{"formula": "orthorhombic TaNi3", "sg": "Pmmn", "case": "+2% [100] uniaxial strain, lateral dimensions fixed", "xc": "r2SCAN meta-GGA", "density of states N(E) averaged over approximately EF ± 0.2 eV [states/eV per atom]": 0.592, "energy relative to the unstrained structure [meV per atom]": 5.525, "uniaxial stress (tension positive) [GPa]": 7.483}
{"formula": "monoclinic Ta2ReTe3S3", "sg": "Cm", "xc": "DFT-LDA", "density of states N(E) averaged over approximately EF ± 0.2 eV [states/eV per atom]": 0.357}
{"formula": "orthorhombic NiFe3O6", "sg": "Cmmm", "xc": "PBEsol+SOC", "density of states N(E) averaged over approximately EF ± 0.2 eV [states/eV per atom]": 0.816, "max. atomic spin moment ms [Bohr magnetons]": 3.251, "maximum on-site orbital magnetic moment (absolute value) [Bohr magnetons]": 0.114}
{"formula": "trigonal Ni2Co4Al3", "sg": "P-3m1", "xc": "r2SCAN+rVV10", "density of states N(E) averaged over approximately EF ± 0.2 eV [states/eV per atom]": 0.596, "spin polarization near EF [%]": -47.13, "max. atomic spin moment ms [Bohr magnetons]": 1.533}